Simulation summary

Compound, System, Method, Remark, Result
low-density a-InGaZnO4 (ρ = 5.53 g/cm³), "O atom (bonded to 1 In, 1 Ga and 1 Zn; 3.64 Å from the defect) at an O vacancy (charge 0; the missing O was bonded to 3 In; nearest metals In at 1.8 Å, In at 2.3 Å, In at 2.3 Å, Ga at 3.6 Å and Zn at 3.6 Å)", LAK on r2SCAN geometries, such values missed their lab check; a learned potential made the glass, ¹⁷O NMR quadrupolar coupling parameter C_Q -4.02 MHz
amorphous In-Ga-Zn oxide (In:Ga:Zn = 5:1:6), "O atom (bonded to 1 In and 3 Zn; 2.78 Å from the defect) at an O vacancy holding two H (charge 0; as two H on metals; the missing O was bonded to 3 In; nearest metals In at 2.0 Å, In at 2.4 Å, In at 2.5 Å, In at 2.6 Å and In at 3.1 Å)", r2SCAN, such values missed their lab check; a learned potential made the glass; includes a lasting rearrangement of the glass, ¹⁷O NMR quadrupolar coupling parameter C_Q -1.97 MHz; EFG tensor asymmetry 0.62
amorphous InGaZnO_x (In/Ga/Zn molar ratio 2/1/1), "O atom (bonded to 3 Ga; 3.34 Å from the defect) at an O vacancy (charge 0; the missing O was bonded to 2 Ga and 1 Zn; nearest metals Ga at 1.4 Å, Ga at 1.5 Å, Zn at 2.1 Å, Ga at 2.8 Å and Ga at 3.7 Å)", r2SCAN, such values missed their lab check; a learned potential made the glass, ¹⁷O NMR quadrupolar coupling parameter C_Q 5.90 MHz; EFG tensor asymmetry 0.66
"indium zinc oxide (amorphous, 1 In per 1 Zn)", "O atom (bonded to 3 In and 1 Zn; 2.73 Å from the defect) at an O vacancy holding one H (charge -1; as H on metal; the missing O was bonded to 4 In; nearest metals In at 1.9 Å, In at 2.1 Å, In at 2.3 Å, In at 2.6 Å and Zn at 3.1 Å)", HSE06 on r2SCAN geometries, "such values missed their lab check; a learned potential made the glass; it may ionize in a larger cell; metals trap two of the electrons, and in HSE06 such forms are almost never as stable as charge +1", ¹⁷O NMR quadrupolar coupling parameter C_Q 2.08 MHz